Simulation summary

TaMoS4 (P-6m2), P atom occupying a S lattice site (next to 3 Mo), 1 in 36 | PBE+D3(BJ) | substitution energy 1.74 eV
C15b Laves phase MgCu4Sn, Li atom occupying a Mg lattice site, 1 in 4 | MACE-MPA-0 (machine-learned potential) | substitution energy -0.06 eV